* dissociation of SiH3OCH3* into SiH2OCH3* and H* on the Si-terminated HfSi(210) surface (lattice parameters b < c < a): rev-vdW-DF2 (remark: not checked against measurements) reaction energy (each species adsorbed separately) -0.08 eV
* baddeleyite (zirconia), Ge–F defect pair (Ge_Zr–F_i), charge 0, spin 1/2, about C1 symmetry, nucleus: O with 3 Zr at 2.06 to 2.14 Å, 2.49 Å from the atom with the most spin: DD-PBE0 on HSE06 geometries (remark: a lower, rearranged state exists) isotropic ¹⁷O hyperfine coupling a -6.53 MHz, axial ¹⁷O hyperfine coupling b (A∥ = a + 2b) -6.42 MHz, quadrupole coupling eQVzz/h of ¹⁷O -1.04 MHz, net spin on the atom (in its Voronoi cell) 0.035 electrons
* bond-breaking step HCOOH* → COOH* + H* on oxygen-precovered molybdenum (110), 6.2 O nm⁻², 1.12 nm² cell: r2SCAN+rVV10//rev-vdW-DF2 (remark: the same calculation in rev-vdW-DF2 missed its lab check on clean surfaces' barriers; the barrier may be too high, as the path starts above the reactants' lowest state; the layer rearranges into a higher form than its reference, and a lower one may exist) activation barrier from the adsorbed reactant 0.48 eV
* Si(100)-(2×1) with every dimer capped by one OH and one H, the OH groups aligned on one side of the row, reacted SiH2 (turned into H3OSi (with OH from the slab, on Si)), coverage 0.85 per nm²: r2SCAN on r2SCAN+rVV10 geometries (remark: the surface is metastable, as it has a lower form; other products may be lower) shift of the vacuum level by the adsorbate (relative to the adsorbate-free surface) 0.36 eV
* gallium zinc oxide (amorphous, 1 Ga per 2 Zn), Ga atom (bonded to 4 O; 3.45 Å from the defect) at interstitial H (charge +1; as a hydroxyl; nearest metals Ga at 2.5 Å, Zn at 2.5 Å, Zn at 2.8 Å, Ga at 3.0 Å and Zn at 3.3 Å): LAK on r2SCAN geometries (remark: such values missed their lab check; a learned potential made the glass; includes a lasting rearrangement of the glass) quadrupole coupling C_Q of ⁷¹Ga 18.3 MHz
* clean monoclinic HfO2(-111) surface, Br atom (in Br3Si; bonded to Si) of reacted SiBr4 (split into Br3Si (on Hf and O) and Br (on Hf)), coverage 0.76 per nm²: PBEsol ΔSCF on r2SCAN+rVV10 geometries (remark: not checked against measurements; other products may be lower) core-level Br 3d5/2 binding-energy shift (relative to Br bonded to Si in gaseous SiBr4) -0.64 eV
* indium zinc oxide (amorphous, 1 In per 2 Zn), O atom (bonded to 2 In and 2 Zn at 1.92 to 2.23 Å), defect-free, quenched sample 4: LAK on r2SCAN geometries (remark: such values missed their lab check; a learned potential made the glass) quadrupole coupling C_Q of ¹⁷O -1.59 MHz
* In-Ga-Zn oxide (amorphous, 2:3:1 metal atomic ratio), O atom (of those within 4 Å) whose 1s level changes most at an O vacancy (charge 0): r2SCAN with a full core hole (remark: such values missed their lab check; a learned potential made the glass; some sites may ionize in a larger cell; some sites include a lasting rearrangement of the glass) onset of the O K-edge absorption (where the cross-section reaches 0.25 Mb, with 1 eV broadening, calibrated to ZnO's measured peak, mean over the 3 sites where it's bonded to 3 In and 1 Zn) 531.31 eV, onset of the O K-edge absorption (where the cross-section reaches 0.25 Mb, with 1 eV broadening, calibrated to ZnO's measured peak, mean over the 5 sites where it's bonded to 1 In and 2 Ga) 531.82 eV, onset of the O K-edge absorption (where the cross-section reaches 0.25 Mb, with 1 eV broadening, calibrated to ZnO's measured peak, mean over the 4 sites where it's bonded to 1 In, 1 Ga and 1 Zn) 531.69 eV, centroid of the O K-edge absorption (over 528 to 548 eV, with 1 eV broadening, calibrated to ZnO's measured peak, mean over 32 sites) 538.50 eV, centroid of the O K-edge absorption (over 528 to 548 eV, with 1 eV broadening, calibrated to ZnO's measured peak, lowest of 32 sites) 537.97 eV, centroid of the O K-edge absorption (over 528 to 548 eV, with 1 eV broadening, calibrated to ZnO's measured peak, highest of 32 sites) 539.25 eV
* bilayer of PtSSe (Se-Pt-S from the bottom) on GaS sliding from AbbA BcA to AbbA CaB stacking, sites lettered from the bottom, anions in capitals, strained to a common lattice: rev-vdW-DF2 (remark: not checked against measurements) lattice constant 3.614 Å, change in the electrostatic potential step (vacuum above minus below) 93.3 mV, switchable 2D polarization (half the magnitude of the change in the vertical dipole per area) 0.413 pC/m
* Rh(CH2CHCH2)3* → Rh(CH2CHCH2)2(CH2CHCH)* + H* on Rh(211) precovered with 7.9 NH/nm², 1.78 nm² cell: harmonic transition-state theory on optB88-vdW//rev-vdW-DF2 (remark: the same calculation in rev-vdW-DF2 missed its lab check on clean surfaces' barriers; the layer rearranges into a higher form than its reference, and a lower one may exist; the barrier may be too low, as DFT didn't follow the whole path; may be too fast, as any rise to the separated fragments isn't counted) log10 of the reaction probability per collision from the gas (300 °C, if the layer doesn't block it) -0.5
* Hf0.5Zr0.5O2 in the tetragonal P42/nmc structure with Tb replacing 18.8% of the cations, charge-balanced by vacancies on 4.69% of the O sites, stress-free, one quasi-random Hf13Zr13Tb6O61 cell: r2SCAN+rVV10 (remark: the tetragonal cell is distorted, and is tetragonal only on average; nearer to cubic than to tetragonal) effective coordination number of O 3.5, mean bond length of O 2.170 Å
* Ruddlesden-Popper Sr5Zr4O13, stress-free, space group Cmc21, the ideal Ruddlesden-Popper cell's axes a ≤ b: PBEsol on r2SCAN+rVV10 geometries (remark: not checked against measurements) mean Born effective charge of Sr along a 2.45 e, mean Born effective charge of Sr along b 2.45 e, mean Born effective charge of Sr along c 2.56 e, mean Born effective charge of Zr along a 5.89 e, mean Born effective charge of Zr along b 5.89 e, mean Born effective charge of Zr along c 5.60 e
* 4H-silicon carbide, Be–Cl defect pair (Be_Si–Cl_C), 4H polytype, charge 0, spin 1/2, on the hexagonal site of C and the quasi-cubic site of Si, about C1 symmetry, nucleus: C with 4 Si at 1.88 to 1.90 Å, 4.4 Å from the atom with the most spin: PBEsol on HSE06 geometries isotropic ¹³C hyperfine coupling a 24.1 MHz, axial ¹³C hyperfine coupling b (A∥ = a + 2b) 1.42 MHz, net spin on the atom (in its Voronoi cell) 0.015 electrons
* amorphous In-Ga-Zn oxide (In:Ga:Zn = 2:1:2), In atom (bonded to 6 O at 2.05 to 2.48 Å), defect-free, quenched sample 7: r2SCAN with semicore states (remark: such values missed their lab check, which had only other elements; a learned potential made the glass) quadrupole coupling C_Q of ¹¹⁵In -336 MHz
* single Nb adatom at a close-packed step on the Pt(100) surface: RPBE (remark: the adatom is metastable, as it's lower once it enters or rearranges the surface) energy at the step's foot relative to the terrace -0.356 eV
* Ru(0001)/double-layer graphene coincidence interface containing P, substituting for Ru 3.3 Å from the interface plane, one solute atom per 0.82 nm², matched at 13:16 surface cells, rotated by 13.9°, graphene strained by -1% and -1%: r2SCAN+rVV10 (remark: not checked against measurements; an idealized interface, with no sites tried inside the graphene) segregation energy from a substitutional site in bulk Ru (negative if bound) -0.20 eV
* gas-phase dissociation PtCl2(tmeda)⁺ → PtCl(tmeda) + Cl⁺, tmeda: tetramethylethylenediamine: ωB97M-V//ωB97X-D3(BJ) (remark: not checked against measurements) dissociation energy at 0 K 9.31 eV
* fluorinated anatase TiO2 (101) slab with 10.3 F atoms per square nanometre, ligand transfer F* + AlCl(CH3)2 → CH3* + AlFCl(CH3), which hands CH3 to a top Ti atom (originally bonded to 4 O and 2 F), 1.16 nm² cell: RPBE//r2SCAN+rVV10 (remark: not checked against measurements) reaction energy (from the separated reactants to the separated products) 0.20 eV, reaction energy (from the separated reactants to the adsorbed products, before desorption) 0.74 eV, desorption energy of the gaseous product -0.55 eV
* Si0.5Ge0.5(100)(2×1) with one H at each end of every dimer, after taking up 3.3 × 10¹⁴ HF/cm², recoil ejection of SiHF from the surface, kick along the outward normal to the group SiHF as a whole, which has 2 Si-Ge bonds to the surface and whose Si lies 3.13 Å below the highest atom, 1.22 nm² cell at 0 K: r2SCAN (remark: on a coarse k-mesh that may miss the band edges) calculated band gap of the slab (before the kick) 1.88 eV
* H interstitial defect near the HfO2–GaAs(110) interface, 5.4 Å into the amorphous HfO2 from interface 1, the upper (110) face of GaAs against HfO2, bonded to 1 O at charge +1, bonded to 2 Hf at charge -1: HSE06 (remark: one site in one model; the H stays a proton, with its electrons on the stack's own atoms; this method missed its lab check) effective correlation energy U (charge 0) -2.93 eV
* SiMe3(NMe2) adsorbed on AlN(10-10), with one OH on each top Al and one H on each top N, coverage 1.08 per nm², intact: r2SCAN+rVV10 (remark: the surface is metastable, as it has a lower form) deformation energy of the surface 0.13 eV, deformation energy of the adsorbate 0.03 eV, interaction energy of the deformed adsorbate and surface -0.90 eV, nonlocal dispersion term of the adsorption energy -0.41 eV
* SiH3SiH2 adsorbed at Co/Si-terminated CoSi(100) with 3.2 nm⁻² of pre-adsorbed Me-amd, 1.56 nm² cell, Me-amd: N,N'-dimethylacetamidinate: optB88-vdW//rev-vdW-DF2 (remark: the same calculation in rev-vdW-DF2 missed its lab check on clean surfaces; the layer has a lower arrangement that the search missed; the clean surface's cell may differ in width) change in adsorption energy from the clean surface (positive if weaker) 1.81 eV
* the aqueous cleavage of the Si-Si bond of Si(OH)3-Si(GeH3)3 (a cluster model of SiGe) by water, 3 further explicit waters, in pure water, an alternative to the lowest path found, associative path: ωB97M-V/SMD//B3LYP-D4 (remark: this method missed its lab check) Gibbs energy barrier at 25 °C (largest rise from the reactants or any minimum reached first) 86.3 kJ/mol
* O interstitial defect near the Al2O3–GaN(0001) interface, 5.9 Å into the GaN from interface 1, the Ga face, (0001), of GaN against Al2O3, bonded to 4 Ga at charge +2, bonded to 3 Ga + 1 N at charge 0: TASK (remark: one site in one model; includes a wider rearrangement of the stack; the defect moves or rebonds away from this site; the same calculation in HSE06 missed its lab check) transition level above valence band of GaN (+2/+1) 1.22 eV, transition level above valence band of GaN (+1/0) 1.12 eV